First-principles data

Formula, Space group, System, Functional, Remark, Distance between the P-P neighbours that the load stretches most (at 7.5% tensile strain) [Å], Distance between the P-P neighbours that the load stretches most (at 10% tensile strain) [Å], Distance between the P-P neighbours that the load stretches most (at 12.5% tensile strain) [Å], Distance between the P-P neighbours that the load stretches most (at 15% tensile strain) [Å]
phosphorus (P), #64, "black phosphorus structure, a < c < b, uniaxial tension along [010], other stresses relaxed", r2SCAN+rVV10, past the first instability in r2SCAN+rVV10, 2.255, 2.256, 2.256, 2.255